Calculations on tetragonal TiAlN2(001) [rock salt (100)]/tetragonal Bi2O2Se(103) with r2SCAN+rVV10 (remark: this method failed a lab check: work of separation) yield a work of separation of 1.94 J/m². With r2SCAN+rVV10, we obtain for tetragonal PaAs2(001)/tetragonal FePd(001) a work of separation of 3.43 J/m², a shortest distance across of 2.50 Å and a contact potential of 0.0608 eV. With r2SCAN+rVV10, we obtain for Ba(110) on Al-ended LiAlO2(101) (γ-LiAlO2 structure) (remark: this method failed a lab check: a work of adhesion's change between two substrates) a work of separation of 1.78 J/m², a work of adhesion (at most twice the metal's surface energy) of 0.798 J/m² and a contact angle of 0 degrees. Calculations on hexagonal AgAlO2(10-10)/cubic GaAs(110) with r2SCAN+rVV10 yield a work of separation of 0.621 J/m², a shortest distance across of 2.02 Å and an interface dipole of -0.658 eV. Calculations on orthorhombic CaSO4(010)/tetragonal SrO2(001) with r2SCAN+rVV10 yield a work of separation of 0.407 J/m², a shortest distance across of 2.63 Å and an interface dipole of 0.375 eV. With r2SCAN+rVV10, we obtain for F-43m ZrCoBi(110) on P21/m HfS3(001) a work of separation of 1.30 J/m², a shortest distance across of 2.23 Å and an interface dipole of -1.15 eV. Calculations on cubic YSe(100)/orthorhombic IrGe(001), fit 2 with r2SCAN+rVV10 yield a work of separation of 2.10 J/m², a shortest distance across of 2.83 Å and a contact potential of -2.01 eV. With r2SCAN+rVV10, we obtain for cubic Na(110)/orthorhombic GdAlO3(100) (remark: this method failed a lab check: work of separation) a work of separation of 0.705 J/m².